Computed values

| Formula | Symmetry | Case | Functional | Remark | Result |
|---|---|---|---|---|---|
| In4Ga4SiP5Sb2 | Cm | close pair | r2SCAN meta-GGA | doubtful | interaction energy of the pair (negative for attraction) -0.392 eV |
| MgScZnIn | F-43m | Au_Mg center, 1 in 8 | r2SCAN meta-GGA | - | substitution energy -0.11 eV |
| CoPdNi4 | Cmmm | - | HSE06 hybrid DFT | doubtful: the cell isn't fully relaxed | computed band gap 0.00 eV |
| Hf6FeGe2 | P31m | neutral Hf vacancy (14-fold site), 27-atom cell | r2SCAN meta-GGA | - | largest shift of a host atom 0.360 Å |
| M-YTaO4 | - | Pd_Ta center, 1 in 4 | DFT (PBEsol) | - | substitution energy 10.86 eV |
| Ba2AuSe | Cmcm | Cl substituting for Se, 1 in 8 | HSE06 hybrid DFT | - | density of states within about 0.4 eV of the Fermi level 0.556 states/eV per atom |
| YPtAl | Pnma | (010) face, 4.4 Å film | DFT (PBEsol) | - | work function 3.79 eV |
| TiPtTe4 | P-3m1 | - | HSE12s | - | density of states within about 0.4 eV of the Fermi level 0.294 states/eV per atom |
| Ga3PAs2 | Cmc21 | (110) surface, 11.6 Å film | r2SCAN meta-GGA | - | electron affinity 3.78 eV |
| InGa2P2As | P3m1 | neutral Ga vacancy (site 3 of 4), 36-atom cell | r2SCAN meta-GGA | - | mean outward shift of the defect site's first shell of neighbours -0.248 Å; largest shift of a host atom 0.363 Å |
| LiTl2GaF6 | P-3m1 | neutral F vacancy, 30-atom cell | r2SCAN meta-GGA | - | net spin moment of the cell 1 μB; largest spin moment on one atom 0.135 μB |
| K3H2F | I4/mmm | neutral V_K center (next to 4 F and 2 H), 30-atom cell | BLYP | - | net spin moment of the cell 1 μB; largest spin moment on one atom 0.068 μB |
| CoCu4 | - | (0001) slab, about 10 Å thick ({111} on the underlying cubic axes), with Ag for the outermost Cu | DFT (PBEsol) | - | density of states within about 0.2 eV of the Fermi level 0.552 states/eV per atom; spin polarisation near the Fermi level -41.99 %; largest spin moment on one atom 1.543 μB |
| Zr2NiZn3 | P63/mmc | - | r2SCAN meta-GGA | - | density of states within about 0.4 eV of the Fermi level 0.786 states/eV per atom |
| B2 CoGa | Pm-3m | Ca substituting for Ga, 25% Ca | PBEsol+DMFT | - | largest lasting moment of a d shell in the paramagnet 0.124 μB; largest instantaneous moment of a d shell 1.363 μB |
| CoCu5Al4 | C2/m | (010) face, 4.0 Å film | r2SCAN meta-GGA | - | net moment 0.16 μB per atom |